With r²SCAN+U, we obtain for trigonal MnMgTeO6 in P312, no. 149 a total magnetic moment per atom of 0.00 μB per atom.
Calculations on tetragonal ZnPbLi2S4 in I-4, no. 82 with r²SCAN+rVV10 yield a total magnetic moment per atom of 0.00 μB per atom.
Calculations on tetragonal Ta2CN in I41/amd, no. 141 with r2SCAN yield a total magnetic moment per atom of 0.00 μB per atom.
Calculations on In3W2Se7 in P-6 with vdW-DF3-opt2 yield a total magnetic moment per atom of 0.00 μB per atom.
With r2SCAN, we obtain for tetragonal Hf2Al3YCa2O12 in I41/acd, no. 142 a total magnetic moment per atom of 0.00 μB per atom.
Calculations on rhombohedral Hf2N3H2 in R-3m, no. 166 with r²SCAN+D4 yield a total magnetic moment per atom of 0.00 μB per atom.
With rev-vdW-DF2, we obtain for K2GeAs2 in Ibam a total magnetic moment per atom of 0.00 μB per atom.
Calculations on monoclinic La2Si2O7 in C2/m, no. 12 with r2SCAN yield a total magnetic moment per atom of 0.00 μB per atom.
Calculations on Lu2YSiC in Cmcm with r2SCAN yield a total magnetic moment per atom of 0.24 μB per atom.
Calculations on monoclinic IrCo3Si2P2 in P21, no. 4 with r2SCAN yield a total magnetic moment per atom of 0.00 μB per atom.
With r2SCAN, we obtain for monoclinic ZrAs2O5 in C2/c, no. 15 a total magnetic moment per atom of 0.00 μB per atom.
Calculations on rhombohedral ZrCaN2 in R-3m, no. 166 with r2SCAN yield a total magnetic moment per atom of 0.00 μB per atom.
With r²SCAN+rVV10, we obtain for cubic Cs3SbSe3 in P213, no. 198 a total magnetic moment per atom of 0.00 μB per atom.
With r²SCAN+rVV10, we obtain for K2TaNbO4 in Pmma a total magnetic moment per atom of 0.00 μB per atom.
With r2SCAN, we obtain for C14 Laves phase Ni3Mo2Si (remark: the magnetic order is undecided) a total magnetic moment per atom of 0.00 μB per atom.
Calculations on orthorhombic Bi2Se3 in Pnma, no. 62 with r2SCAN yield a total magnetic moment per atom of 0.00 μB per atom.
Calculations on tetragonal Mg8Th6Na2RbP8N6H in I4/mmm, no. 139 with r²SCAN+rVV10 yield a total magnetic moment per atom of 0.00 μB per atom.
Calculations on tetragonal Zr2Si2SeS in P4mm, no. 99 with r2SCAN yield a total magnetic moment per atom of 0.00 μB per atom.
Calculations on tetragonal LiNa14 in I4/m, no. 87 with r2SCAN yield a total magnetic moment per atom of 0.00 μB per atom.
With HSE06, we obtain for monoclinic AlScY2O6 in P21/c, no. 14 a total magnetic moment per atom of 0.00 μB per atom.
Calculations on rhombohedral Ra4Te3 in R-3m, no. 166 with r2SCAN yield a total magnetic moment per atom of 0.00 μB per atom.
Calculations on NbMnSi in P-62m with HSE06 (remark: the magnetic order is undecided) yield a total magnetic moment per atom of 1.10 μB per atom.
With r2SCAN, we obtain for monoclinic Nb4O11 in C2, no. 5 a total magnetic moment per atom of 0.00 μB per atom.
With r²SCAN+rVV10, we obtain for CuIn2Al2F15 in P21/c a total magnetic moment per atom of 0.00 μB per atom.